{"formula": "HfO2(001) (monoclinic, clean surface)", "case": "ordered monolayer of the thiol C11H22S (R-SH → RS* + H*, R = undec-10-enyl, H* on a surface anion)", "xc": "rev-vdW-DF2", "remark": "this kind of calculation missed its lab check; at one density or more, includes a rearrangement of the surface", "energetically most favourable coverage on a per-molecule basis, of 2.53 and 3.79 [molecules/nm²]": 2.53}
{"formula": "hydroxylated wurtzite ZnO(0001), with 5.6 bridging OH per nm²", "case": "ordered monolayer of the aminosilane C22H49NSi (O-H* + R-SiMe2(NMe2) → O-SiMe2R* + HNMe2, R = octadecyl)", "xc": "optB88-vdW on rev-vdW-DF2 geometries", "remark": "this kind of calculation missed its lab check; the polar slab has an unscreened field", "energetically most favourable coverage on a per-molecule basis, of 2.22 and 2.77 [molecules/nm²]": 2.77}
{"formula": "adsorbate-free Co(0001) surface", "case": "ordered monolayer of the carboxylic acid C8H8O2 (R-COOH → RCOO* + ½ H2, R = benzyl)", "xc": "BEEF-vdW on rev-vdW-DF2 geometries", "remark": "this kind of calculation missed its lab check", "surface coverage that minimizes the energy per molecule (out of 3.17, 3.81 and 4.76) [molecules/nm²]": 3.17}
{"formula": "adsorbate-free Pt(111) surface", "case": "ordered monolayer of the phosphonic acid C12H24F3O3P (R-PO(OH)2 → RPO3H* + ½ H2, R = 12,12,12-trifluorododecyl)", "xc": "BEEF-vdW on rev-vdW-DF2 geometries", "remark": "this kind of calculation missed its lab check; at one density or more, includes a rearrangement of the surface", "surface coverage that minimizes the energy per molecule (out of 3.75, 4.28 and 5) [molecules/nm²]": 3.75}
{"formula": "bare Ni(111)", "case": "ordered monolayer of the thiol C11H22S (R-SH → RS* + ½ H2, R = undec-10-enyl)", "xc": "r2SCAN+rVV10 on rev-vdW-DF2 geometries", "remark": "this kind of calculation missed its lab check", "surface coverage that minimizes the energy per molecule (out of 3.85, 4.81 and 5.5) [molecules/nm²]": 3.85}
{"formula": "adsorbate-free Nb(110) surface", "case": "ordered monolayer of the thiol C6H6S (R-SH → RS* + ½ H2, R = phenyl)", "xc": "optB88-vdW on rev-vdW-DF2 geometries", "remark": "this kind of calculation missed its lab check; at one density or more, a ring has leant over, and binds through its carbons", "surface coverage that minimizes the energy per molecule (out of 3.72, 4.34 and 5.21) [molecules/nm²]": 3.72}